Calculated properties

formula, space group, system, functional, remark, result
Sr substituting for Hf at a (011)-oriented head-to-tail 90° domain wall in ferroelectric orthorhombic HfO2 (Pca21), -, "a twin that exchanges b and c, by the operation (a,c,b), charge -2, defect at (0, 0, 0) of the non-polar parent's cell, one defect per 74 Å² of wall", r2SCAN+rVV10, "not checked against measurements; the periodic cell distorts the wall's potential step; uncorrected for its images' field, which can attract the wall", size of its energy difference between the two domains 0.000 eV
one Pd_Si substitutional defect in the outermost atomic plane of the C49-TiSi2(021) surface with Si termination, -, axes a < c < b, RPBE on rescaled rev-vdW-DF2 geometries, "the same calculation in rev-vdW-DF2 missed its lab check on pure metals; the real surface would probably be partly covered by its own adatoms; metastable, as the impurity lies lower away from the site", "substitution energy (Pd taken from solid Pd, Si returned to solid Si) -0.32 eV; segregation energy (from the like site 5.4 Å deep, negative if this site is favored) -0.84 eV"
GaAlSb2, P-4m2, "C on Al's site, an ordered alloy", DD-RSH-CAM, this method missed its lab check on levels, zero phonon line (hole capture at charge 0) 0.64 eV; relaxation energy (hole capture at charge 0) 0.10 eV; emission peak if radiative (hole capture at charge 0) 0.55 eV; emission width at 300 K (hole capture at charge 0) 0.17 eV
amorphous In-Ga-Zn oxide (In:Ga:Zn = 1:3:2), -, "Zn atom (bonded to 4 O; 2.92 Å from the defect) at an O vacancy holding one H (charge -1; as H on metal; the missing O was bonded to 2 Ga and 1 Zn; nearest metals Ga at 1.5 Å, Ga at 1.7 Å, Zn at 2.3 Å, Ga at 3.2 Å and Ga at 3.3 Å)", r²SCAN, "not checked against measurements; a learned potential made the glass; metals trap two of the electrons, and in HSE06 such forms are almost never as stable as charge +1; without the cell's charged background, about 0.2 eV higher per unit of positive charge; with the core hole its sign may differ", initial-state Zn 1s binding-energy shift (relative to its element's mean in the defect-free film) 0.30 eV; initial-state Zn 1s binding-energy shift (relative to the same atom without the defect) 0.07 eV
H_i near the amorphous-SiO2/β-Ga2O3(-201) heterointerface, -, "5.2 Å into the β-Ga2O3 from interface 2, bonded to 1 O at charge +1, bonded to 2 Ga at charge -1", TASK, one site in one model; its depth differs with its charge; the same calculation in HSE06 missed its lab check, transition level above valence band of β-Ga2O3 (+1/-1) 3.31 eV
"(2×1) Ge(100) with F on every dimer atom, one each", -, "etch step (*Ge)2GeF2 + Cl(g) → (*Ge)GeClF2 + *Ge• (Cl• breaking the Ge-Ge back bond; once the site has reacted with 1 F2), 1.28 nm² cell", HSE06-D3(BJ)//r2SCAN+rVV10, not checked against measurements; without the halogen atom's spin-orbit coupling, "reaction energy (from the separated reactants to the product, at the best site found) -1.61 eV"
Al adatom defect in free-standing monolayer SnO, -, -, dielectric-dependent range-separated hybrid r2SCAN, the defect holds the carrier little better than the perfect sheet does; the same atoms are lower as another defect; an unsure charge correction; such values missed their lab check, transition level above valence band (-1/-2) 5.14 eV; transition level below conduction band (-1/-2) 0.48 eV; transition level relative to the vacuum level (-1/-2) -1.91 eV
"the aqueous conversion of [Ba(C6H5O2)(H2O)8]⁺ (capped square antiprismatic, singlet, ligand bound by 1 phenolic O, protonated at phenolic O) to [Ba(C6H5O2)(H2O)7]⁺ (square antiprismatic, singlet, ligand bound by 1 phenolic O, protonated at phenolic O)", -, "balanced by liquid water; ligand, in any protonation state: catecholate", ωB97M-V/SMD//B3LYP-D4 with 12 explicit outer waters and a learned potential's vibrations, not checked against measurements; unsure by about 10 kJ/mol, standard Gibbs energy change at 25 °C 15.0 kJ/mol
substitutional B at the C site near the interface between SiO2 and the polar faces of 4H-SiC, -, "1.3 Å into the 4H-SiC from interface 1, the Si face, (0001), of 4H-SiC against SiO2, at a site bonded to 4 Si", HISS, one site in one model; the same calculation in HSE06 missed its lab check, transition level above valence band of 4H-SiC (0/-1) 0.91 eV
"hydroxylated m-HfO2(-111) (terminal OH: 2.3 per nm², bridging OH: 2.3 per nm²)", -, "ordered monolayer of the silanetriol C4H12O3Si (O-H* + R-Si(OH)3 → O-Si(OH)2R* + H2O, R = butyl), 2.29 molecules per nm², 1 per cell", r2SCAN+rVV10 on rev-vdW-DF2 geometries, "not checked against measurements; the silanes aren't cross-linked; protons moved, so the layer isn't quite the equation's product; includes a rearrangement of the surface", "reaction energy per molecule (from the uncoated surface and the gas, negative if favourable) -1.94 eV"
"hydroxylated rutile SnO2(110), with 4.7 terminal OH and 4.7 bridging OH per nm²", -, "ordered monolayer of the silanetriol C18H40O3Si (O-H* + R-Si(OH)3 → O-Si(OH)2R* + H2O, R = octadecyl), 4.66 molecules per nm², 2 per cell", BEEF-vdW on rev-vdW-DF2 geometries, this kind of calculation missed its lab check; sensitive to the slab's thickness; such changes were mostly too negative; the silanes aren't cross-linked, "change in work function on coating (the step in the vacuum level, with no band bending) 0.08 eV"
"wz-AlN:Sr,Ge with 12.5% Sr and 12.5% Ge as percentages of all cation sites", -, "stress-free, one quasi-random Al36Sr6Ge6N48 cell, uniform polarization reversal through the layered hexagonal structure", LDA, the same calculation in r2SCAN+rVV10 missed its lab check; real films switch at far lower fields, intrinsic coercive field from the path's steepest slope (forward) 37.1 MV/cm; intrinsic coercive field from the path's steepest slope (backward) 34.9 MV/cm